First-principles data

Q: What does r2SCAN give for SrVSbO6 (Cm)?
A: The avg. distance from V to its 5 NNs is 1.883 Å and the avg. distance from Sb to its 5 NNs is 1.970 Å.

Task: estimate the HSE06 result for the (11-20) face of CdHg3S2Te2 (R3m) (film 8.7 angstroms in thickness).
Answer: EA 4.17 eV